First-principles data

amorphous InGaZnO₄ generated with a cooling rate of 3 K/ps, Ga atom (bonded to 4 O; 2.40 Å from the defect) at interstitial H (charge -1; as a hydroxyl; nearest metals Ga at 2.4 Å, Zn at 2.6 Å, Ga at 2.6 Å, In at 2.7 Å and In at 2.9 Å) | r²SCAN (remark: not checked against measurements; a learned potential made the glass; metals trap two of the electrons, and in HSE06 such forms are almost never as stable as charge +1; includes a lasting rearrangement of the glass; without the cell's charged background, about 0.2 eV higher per unit of positive charge; with the core hole its sign may differ) | initial-state Ga 1s binding-energy shift (relative to its element's mean in the defect-free film) 0.02 eV | initial-state Ga 1s binding-energy shift (relative to the same atom without the defect) 0.01 eV